crystal; space group; case; functional; remark; c-axis resistivity scaling figure of merit (ρ_0λ) [10⁻¹⁶ Ω m²]
Au2AgIn2Sn; P-4m2; -; DFT (r2SCAN); -; 16.58
V2In; I4/mmm; +3% uniaxial strain along [001], other dimensions held; DFT (r2SCAN); doubtful: two programs disagree under PBEsol; 53.33
Mg2ScPd3; P4/mmm; -; DFT (r2SCAN); -; 8.040
HfZrCu; P4/mmm; on the lattice of HfTiCu; DFT (r2SCAN); -; 24.83
Sr2Ir3Ge; R-3m; -; DFT (r2SCAN); -; 16.10
ZrTi2B2; I4/mmm; -; DFT (r2SCAN); -; 7.950
PtPdSi; P4/nmm; -; DFT (r2SCAN); -; 43.66
ordered Ge0.5Si0.5; I4/mmm; -; DFT-PBEsol; -; 5.409